{"formula": "yttrium nickel borocarbide (YNi₂B₂C)", "sg": "I4/mmm", "case": "neutral yttrium vacancy (V_Y), 30-atom cell, from the pure elements", "xc": "SevenNet-l3i5 (machine-learned potential)", "defect formation enthalpy ΔH_f [eV]": 4.32}